the reaction MoOCl4* → MoCl4* + O* on Mo(321) precovered with 10.8 NH per nm² (1.11 nm² cell) was studied in r2SCAN+rVV10//rev-vdW-DF2 (remark: the same calculation in rev-vdW-DF2 missed its lab check on clean surfaces' barriers; the layer rearranges into a higher form than its reference, and a lower one may exist; a pose with a barely broken bond is lower; an adsorbed state may be short-lived; only an estimate, as no saddle converged), where its activation barrier from the adsorbed reactant equals 0.68 eV.

the elementary step cyclo[C(CHCH)CHCHCHCH]* → cyclo[C(CHC)CHCHCHCH]* + H* on the Al/Ru-terminated RuAl(110) surface was studied in optB88-vdW//rev-vdW-DF2 (remark: the same calculation in rev-vdW-DF2 missed its lab check), where its activation barrier from the adsorbed reactant equals 0.68 eV.

the reaction SiH3N(CH3)2* → N(CH3)2* + SiH3* on Si-terminated PtSi(011) (axes b < a < c) precovered with 3.8 N(CH3)2 per nm² (slab cell with a surface area of 1.58 nm²) was studied in r2SCAN+rVV10//rev-vdW-DF2 (remark: the same calculation in rev-vdW-DF2 missed its lab check on clean surfaces' barriers), where its activation barrier from the adsorbed reactant equals 0.50 eV.

the reaction C2* → 2 C* on Al/Co-terminated CoAl(110) precovered with 3.3 I per nm² (slab cell with a surface area of 0.91 nm²) was studied in r2SCAN+rVV10//rev-vdW-DF2 (remark: the same calculation in rev-vdW-DF2 missed its lab check on clean surfaces' barriers; the barrier may be too high, as the path starts above the reactants' lowest state; the saddle has no imaginary mode on a rigid slab; the surface itself rearranges; the slab's lower magnetic state isn't used), where its activation barrier from the adsorbed reactant equals 1.86 eV, its reverse activation barrier from the separately adsorbed products equals 2.35 eV and its energy of the transition state less that on the clean surface, both relative to the gas equals 0.49 eV.